DFT results

Ga4AlAsPSb3 (Cm), -1.5% uniaxial strain along [001] by DFT (PBE) (remark: doubtful: the gap is so narrow that the bands may be inverted) => conduction-band effective mass 0.03 m0
magnesium hafnium oxide MgHf₂O₅ (Cmcm), [001] axis strained by +2.25%, remaining dimensions unchanged by DFT (PBE) => conduction-band effective mass 0.47 m0
Sn4S2SeTe (Pmm2) by TASK => conduction-band effective mass 0.23 m0
LiBSiO4 (I-4), on the lattice of LiBGeO4 by DFT (r2SCAN) => conduction-band effective mass 0.55 m0
lithium copper oxide LiCuO (Cmme) by DFT (PBEsol) => conduction-band effective mass 0.46 m0
potassium sodium nickel fluoride KNaNiF₄ (Fmm2), (001) in-plane biaxial strain of -1.5% by DFT (r2SCAN) => conduction-band effective mass 4.80 m0
HfSnSi₂O₈ (P2), +2% (010) biaxial strain, out-of-plane dimension fixed by DFT (r2SCAN) => conduction-band effective mass 0.46 m0
barium lead zirconium oxide BaPbZr₂O₆ (P4/mmm), uniaxially strained by -1.5% along [110] by DFT (PBE) => conduction-band effective mass 0.48 m0
CsKAgSbCl₆ (F4̄3m) by DFT (r2SCAN) => conduction-band effective mass 0.36 m0
ilmenite-type KSbO₃ by DFT (PBE) => conduction-band effective mass 0.45 m0
ordered Mg₀.₂₅Cd₀.₂₅Zn₀.₅Te (Pm) by DFT (PBE) => conduction-band effective mass 0.10 m0
magnesium titanium oxide MgTiO₃ (R3̄), using the MnTiO₃ cell parameters by LAK (remark: doubtful) => conduction-band effective mass 3.85 m0
ordered Sr₀.₅Ca₀.₅TiO₃ (P4/mmm), using the SrCaHf₂O₆ cell parameters by DFT (r2SCAN) (remark: doubtful) => conduction-band effective mass 0.70 m0
ordered Ga₀.₅Al₀.₅As (Cm), uniaxially strained by -0.8% along [100] by PW91 => conduction-band effective mass 0.07 m0
rock-salt LiBr (Fm3̄m), at 1 GPa by DFT (PBEsol) => conduction-band effective mass 0.34 m0
niobium chloride NbCl₅ (I4/m) by PBE+D3(BJ) => conduction-band effective mass 1.35 m0
tin cadmium oxide SnCdO₂ (P4mm) by SCAN => conduction-band effective mass 0.38 m0
Ga₂Al₂B₃As₇ (I4̄m2), at 2.5 GPa by DFT (PBEsol) (remark: doubtful) => conduction-band effective mass 0.30 m0
Mg2Cd3Zn3O8 (P3m1), +2.4% uniaxial strain along [0001], other dimensions held by DFT (PBEsol) (remark: doubtful: the gap is so narrow that the bands may be inverted) => conduction-band effective mass 0.11 m0
ordered MoS₀.₂₅Se₁.₇₅ (Cm), [010] axis strained by +1.6%, remaining dimensions unchanged by PBE+D3(BJ) (remark: doubtful) => conduction-band effective mass 0.57 m0
ordered Zn₀.₅Cd₀.₅CuF₄ (Cmme) by DFT (PBE) (remark: doubtful) => conduction-band effective mass 3.11 m0
rubidium aluminum oxide RbAlO₂ (Fd3̄m) by DFT (PBEsol) => conduction-band effective mass 0.38 m0
rock-salt SrS (Fm-3m), at 1.5 GPa by DFT (PBE) => conduction-band effective mass 0.42 m0
Cd8SSe7 (Pm), +3% shear strain between [100] and [010] by DFT (LDA) => conduction-band effective mass 0.05 m0
cubic perovskite YAlO3 (Pm-3m) by DFT (r2SCAN) => conduction-band effective mass 0.47 m0
Ba₂TiSi₂O₈ (P4bm), +4.5% (001) biaxial strain, out-of-plane dimension fixed by DFT (r2SCAN) (remark: doubtful) => conduction-band effective mass 3.40 m0
Mg₃AsH₃ (Pm3̄m) by WC => conduction-band effective mass 0.25 m0
Ca6P3Br2Cl (P31m) by DFT (PBEsol) => conduction-band effective mass 0.76 m0
ordered K₀.₅Na₀.₅HS (Pm) by DFT (PBE) => conduction-band effective mass 0.39 m0
Ge2Si (I-4m2), +2% biaxial strain in the (110) plane, other dimensions held by DFT (LDA) (remark: doubtful) => conduction-band effective mass 0.26 m0
SiC (P3m1), uniaxially strained by +2% along [0001] by DFT (r2SCAN) => conduction-band effective mass 0.35 m0; vs measured: unstrained SiC (alpha, wurtzite, P63mc): electron mass = 0.6 m_e (300 K)
ordered CsSnCl₁.₅Br₁.₅ (Pmm2), (001) in-plane biaxial strain of -1.2% by DFT (r2SCAN) => conduction-band effective mass 0.26 m0